Calculated properties

InSb [P42/mnm], (0 0 1)-oriented surface, d_slab = 11.6 Å; GAM; E_vac − E_VBM 4.45 eV; vs experiment: InSb (F-43m): ionisation energy = 4.77 eV
Ba2HgO2Br2 [C2/m], (0 1 0)-oriented surface, d_slab = 6.4 Å; HISS+SOC; E_vac − E_VBM 6.01 eV
In3NAsSb [Cm], (0 1 0)-oriented surface, d_slab = 6.1 Å; DFT-PBEsol; E_vac − E_VBM 4.93 eV
SrO2, (100)-oriented slab, ~10 Å thick, outermost O replaced by Se; optB86b-vdW; E_vac − E_VBM 5.13 eV